DFT results

* decomposition of adsorbed Ru(PF3)3 to adsorbed Ru(PF3)2 and adsorbed PF3 on the Ru(0001) surface: harmonic transition-state theory on optB88-vdW//rev-vdW-DF2 (remark: the same calculation in rev-vdW-DF2 missed its lab check on barriers; a ligand is bound by another atom than usual; an earlier saddle may be higher) log10 of the backward rate constant in s⁻¹ (300 °C, per site at unit coverages) 8.0